Calculated properties

## indium(III) nitride (InN) (space group #216)
WC results
remark: doubtful: it includes the strain energy of another functional's geometry
energy relative to wurtzite: 10.47 meV/atom